Calculations on AuCs (P6_3/mmc, hexagonal) with r2SCAN meta-GGA yield a net magnetic moment μ of 0.00 μ_B/atom. With HSEsol, we obtain for CuThAsSe (P2_1/c, monoclinic) a net magnetic moment μ of 0.00 μ_B/atom. Calculations on Al2Ir (Fm-3m, cubic) with r2SCAN meta-GGA yield a net magnetic moment μ of 0.00 μ_B/atom. Calculations on Fe4Ni2Pt (P4/mmm) with r2SCAN meta-GGA yield a net magnetic moment μ of 1.93 μ_B/atom. Calculations on LiFeSO4F (P1, triclinic) with r2SCAN+U (remark: the magnetic order is undecided) yield a net magnetic moment μ of 0.12 μ_B/atom. With r2SCAN+U, we obtain for V5MoO12 (I41md) a net magnetic moment μ of 0.39 μ_B/atom. With r2SCAN+rVV10, we obtain for Al3NTe3 (Cm, monoclinic) a net magnetic moment μ of 0.00 μ_B/atom. Calculations on Al2Nb3C (P4_132, cubic) with r2SCAN meta-GGA yield a net magnetic moment μ of 0.00 μ_B/atom. With r2SCAN meta-GGA, we obtain for AlGa2B3 (P-3m1, trigonal) a net magnetic moment μ of 0.00 μ_B/atom. Calculations on CdLaLiTeO6 (R3, rhombohedral) with r2SCAN+rVV10 yield a net magnetic moment μ of 0.00 μ_B/atom. With r2SCAN+rVV10, we obtain for Cu2AgSe2 (Pmma, orthorhombic) a net magnetic moment μ of 0.00 μ_B/atom. With r2SCAN+U, we obtain for Mn5Cu3LiO12 (P2/m, monoclinic) a net magnetic moment μ of 0.71 μ_B/atom. With r2SCAN+rVV10, we obtain for Al2CoS4 (P2_1/m, monoclinic) a net magnetic moment μ of 0.00 μ_B/atom. Calculations on RuGa2O5 (P-1, triclinic) with r2SCAN meta-GGA yield a net magnetic moment μ of 0.00 μ_B/atom. Calculations on YRu3P4 (Pc) with r2SCAN+rVV10 yield a net magnetic moment μ of 0.00 μ_B/atom. With r2SCAN meta-GGA, we obtain for GaCr2Hf3N (Fd-3m, cubic) a net magnetic moment μ of 0.00 μ_B/atom. With r2SCAN+rVV10, we obtain for PdC (Cmmm, orthorhombic) a net magnetic moment μ of 0.00 μ_B/atom. Calculations on InGaGe2Te (C2221) with r2SCAN+rVV10 yield a net magnetic moment μ of 0.00 μ_B/atom. Calculations on CaSiAs2 (I-42d, tetragonal) with r2SCAN meta-GGA yield a net magnetic moment μ of 0.00 μ_B/atom. Calculations on CuLiNaOF2 (P1, triclinic) with r2SCAN meta-GGA yield a net magnetic moment μ of 0.00 μ_B/atom. Calculations on Nb2NiN3 (P6_3/mcm, hexagonal) with r2SCAN meta-GGA (remark: the magnetic order is undecided) yield a net magnetic moment μ of 0.33 μ_B/atom. Calculations on Al2Co5Te3 (P4/nmm, tetragonal) with r2SCAN+rVV10 yield a net magnetic moment μ of 0.00 μ_B/atom. Calculations on Cr2GeO5 (Cc) with r2SCAN+U yield a net magnetic moment μ of 0.00 μ_B/atom. With r2SCAN meta-GGA, we obtain for Ru2SrK2O7 (I4/mmm, tetragonal) a net magnetic moment μ of 0.00 μ_B/atom.